r²SCAN+rVV10 predicts that RhBO3 (space group R-3c) has an atomic volume of 8.9 Å3/atom. r2SCAN meta-GGA predicts that Li3RuO4 (space group P2/c) has a shear modulus G of 65 GPa and a Young's modulus of elasticity of 160 GPa. r2SCAN meta-GGA gives La2YRuO6 (space group P21/c) (remark: the magnetic order is undecided) a magnetic moment per atom of 0.10 μ_B/atom. r²SCAN+rVV10 gives GeMoSe5 (space group Pc) a D_calc of 5.11 g/cc, a formation energy with respect to competing phases of 60 meV/atom and an E_coh per atom of 3.76 eV/atom. r2SCAN meta-GGA predicts that MnPtCu (space group Pmm2) has a bulk modulus B0 of 172 GPa. r²SCAN+U predicts that CuCo2O3 (space group P3m1) has a bulk modulus B0 of 155 GPa. r²SCAN+U+rVV10 gives Zn2MnSnO6 (space group Imma) a formation energy from the elements of -1.81 eV/atom. r2SCAN meta-GGA gives YSbO4 (space group P2/c) a D_calc of 6.02 g/cc, a formation energy with respect to competing phases of 26 meV/atom and an E_coh per atom of 5.61 eV/atom.